{"formula": "Ge3S2I2", "sg": "C2/m", "xc": "DFT (r2SCAN)", "calculated electronic band gap [eV]": 1.0}
{"formula": "Ta4Nb2C3", "sg": "P3m1", "case": "P substituting for C (site 1 of 3), 1 in 12", "xc": "DFT (r2SCAN)", "cell parameter a [angstrom]": 3.145, "c-axis lattice parameter [angstrom]": 14.91, "average bond length at the dopant site (6 nearest neighbors) [angstrom]": 2.326, "relative change in volume per atom [%]": 2.009}
{"formula": "Zn3Cu2Au4", "case": "slab cut parallel to the (001) plane, ~12 Å thick, indexed on the ordered crystal's axes, outermost Au replaced by Ag", "xc": "hybrid DFT (HSE06)", "workfunction [eV]": 4.1}
{"formula": "ZnNi2Sc2", "case": "slab cut parallel to the (010) plane, ~8 Å thick, indexed on the ordered crystal's axes, outermost Ni replaced by Ir", "xc": "optPBE-vdW", "density of electronic states g(E) within roughly 0.2 eV on either side of the Fermi level [states/eV per atom]": 0.712}